compound & space group & case & functional & result \\
\hline
SnSi5 & P31m & neutral H interstitial, 36-atom cell & DFT (PBE) & largest shift of a host atom 0.459 Å \\
Sb$_2$Se$_2$Te & R3m & 2D form, 1 layer & PBE+D3(BJ) & cleavage energy 0.46 J/m2 \\
HfSn$_3$Te$_8$ & - & 2D form & HSE06 hybrid DFT & computed band gap 0.00 eV \\
Mo$_4$Ti(010) slab & Fmmm & 4.5 Å film & PET-OMAD-S (machine-learned potential) & surface energy 2.64 J/m2 \\
tetragonal LaOCl & P4/nmm & (100) surface, 6.2 Å film & WC & ionization energy 5.35 eV \\
La3Ce & Pm-3m & - & DFT (PBEsol) & density 7.476 g/cm³; mean distance to the nearest neighbour 3.523 Å; mean distance from Ce to its 12 nearest neighbours 3.523 Å; mean distance from La to its 12 nearest neighbours 3.523 Å \\
Pb3SSeTe & I4mm & (110) surface, 9.3 Å film & r2SCAN meta-GGA & ionization energy 4.46 eV \\
GaInS$_2$ & R3m & Hg$_\text{In}$, 1 in 7 & PBE+D3(BJ) & substitution energy 1.48 eV \\
Al$_2$BInP$_4$(11$\bar{2}$0) slab & P3m1 & 3.8 Å film & r2SCAN meta-GGA & ionization energy 5.32 eV \\
Sc2GaAlO6 & R3 & - & MACE-MPA-0 (machine-learned potential) & elastic Debye temperature 670.4 K \\
AlAsGaSb & Pmm2 & under -3% of biaxial strain in the (001) plane ({001} on the underlying tetragonal axes) & DFT (PBE) & computed gap between filled and empty levels 0.081 eV \\
gray As & R-3m & sheet, 1 layer & r²SCAN+D3(BJ) & cleavage energy 0.34 J/m2 \\